DFT results

PBE gives ordered Hf0.25Zr0.75O2 in Pm a hole mass (harmonic mean over directions) of 2.205 m_e.
PBEsol gives hafnium dioxide in P42/mnm (at the lattice parameters of TiO2) a calculated band gap of 4.2 eV. Experimentally, unstrained HfO2 (amorphous) has a band gap of 5.7 eV (electron energy loss spectroscopy).
GW (G₀W₀@PBE) gives BaIn2P2 in P63/mmc a calculated band gap of 0.6 eV.
rev-vdW-DF2 predicts that ordered AgGaS0.5Se1.5 in P3m1 (at the lattice parameters of In2Ga2SSe3) has a density of states within about 0.2 eV of the Fermi level of 0.405 states/eV per atom.
LDA predicts that YSc2N3 in P4/mmm ((100) in-plane biaxial strain of -1.5%) has an energy relative to the unstrained cell of 8.377 meV/atom and a mean in-plane stress, positive in tension of -7.328 GPa.
PBEsol predicts that CSi2O6 in C222 has an electron effective mass of 0.55 m_e.
optB88-vdW gives CuPbAs in P42/mmc a density of states within about 0.2 eV of the Fermi level of 0.212 states/eV per atom.
PET-OMat-S (machine-learned potential) gives ordered Sc0.6In0.4N in I4/mmm a bulk modulus of 180 GPa.
optB88-vdW predicts that MoSTe in R3m has a volume of 22 Å³/atom.
HSE06+D3(BJ) gives a two-dimensional structure of ordered Ge0.5Sn0.5S2 (at the lattice parameters of GeSnSe4) an ionization potential of 7.4 eV.
PBEsol predicts that gold monosulfide in P63mc (remark: doubtful) has a mean distance to the nearest neighbour of 2.341 Å and a shortest distance from Au to another atom of 2.341 Å.
rev-vdW-DF2 predicts that ordered Ge0.5Sn0.5MoTe3 in R3 has a lattice constant a of 7.228 Å, a lattice constant c of 19.23 Å, a density of 6.580 g/cm³, a mean distance to the nearest neighbour of 2.765 Å, a shortest distance from Sn to its first shell of neighbours of 3.024 Å and a longest distance from Sn to its first shell of neighbours of 3.707 Å.
MACE-MPA-0 (machine-learned potential) predicts that InCu7O4 in C2/m (+1.5% biaxial strain in the (001) plane) has a volume of 15 Å³/atom.
r2SCAN predicts that MgLaLuO4 in I4mm (under 3 GPa) has a lattice constant a of 3.789 Å, a lattice constant c of 12.01 Å, a density of 7.746 g/cm³, a mean distance to the nearest neighbour of 2.046 Å, a shortest distance from O to its first shell of neighbours of 1.895 Å and a longest distance from O to its first shell of neighbours of 2.300 Å.
PBE+D3(BJ) predicts that ordered Zr0.5Ti0.5SSe in P3m1 ((0001) in-plane biaxial strain of -2%) has an energy relative to the unstrained cell of 7.876 meV/atom and a mean in-plane stress, positive in tension of -2.741 GPa.
PBEsol gives Ti3CN2 in I4/mmm a resistivity times mean free path, ρλ (along c) of 11.21 10⁻¹⁶ Ω m².
PBEsol predicts that CuAu-ordered In0.5Ga0.5Sb (-2.4% uniaxial strain parallel to [100]) has an energy relative to the unstrained cell of 3.790 meV/atom and a uniaxial stress, positive in tension of -1.633 GPa.
PET-OMat-S (machine-learned potential) gives Sr2GaVN4 in P4mm (remark: without LO-TO splitting) a highest zone-center phonon of 867 cm-1.
PET-OMat-S (machine-learned potential) predicts that TiNbCN in P4/mmm has a formation energy of -1.0 eV/atom.
PBEsol gives ordered In0.25Sc0.75N in Pmmn a calculated smallest direct gap of 1.410 eV.
revPBE predicts that BiTlSe2 in R-3m (remark: doubtful: so small a gap may close between the k-points) has a calculated band gap of 0.1 eV.
PBE gives SmFe6Ge6 in Cmcm a volume of 14 Å³/atom.
PBEsol predicts that HgAgO in F-43m has a formation energy of 0.0 eV/atom.
bond-order (force field) predicts that wurtzite gallium monoarsenide (-2.25% uniaxial strain parallel to [11-20]) has a lowest optical phonon at the zone centre (negative if imaginary) of 92.24 cm⁻¹.